crystal & case & theory & remark & stable charge across the gap of monolayer MoS2 [e] \\
\hline
hydrogen interstitial (H_i) in the vicinity of the monolayer MoS$_2$/a-HfO$_2$ interface & z = 4.3 Å into a-HfO$_2$ (z = 0 at interface 1), bonding neighbors: q = +1, 1 Hf + 1 O, and q = -1, 2 Hf & TASK & one site in one model; shallow levels aren't counted & 1 \\